{"formula": "TaGeW2Si2", "sg": "Amm2, No. 38", "case": "at 20 gigapascals", "xc": "HSEsol", "calculated band gap Eg [eV]": 0.00}
{"formula": "Y2FeCoGe4", "sg": "C2, No. 5", "case": "+2.25% (001) biaxial strain, out-of-plane dimension fixed", "xc": "HSE", "calculated band gap Eg [eV]": 0.00}
{"formula": "Hf2W", "sg": "C2/m, No. 12", "xc": "HSE", "calculated band gap Eg [eV]": 0.00}
{"formula": "PbLa2ZrO6", "sg": "R32, No. 155", "xc": "DD-RSH-CAM", "calculated band gap Eg [eV]": 3.47}
{"formula": "Mn6BSi2", "sg": "P-62m, No. 189", "case": "magnetic ordering: ferromagnetic", "xc": "rMS-RPBEl", "calculated band gap Eg [eV]": 0.00}
{"formula": "Si2CN4", "sg": "Aea2, No. 41", "case": "(010) plane strained biaxially by -3%", "xc": "r²SCAN", "calculated band gap Eg [eV]": 4.90}
{"formula": "Zr3Ru2Fe", "sg": "P4/mmm, No. 123", "case": "at 12 gigapascals", "xc": "SCAN+rVV10", "calculated band gap Eg [eV]": 0.00}
{"formula": "TaWRh4Ni2", "sg": "P1, No. 1", "xc": "GGA-PBEsol", "calculated band gap Eg [eV]": 0.00}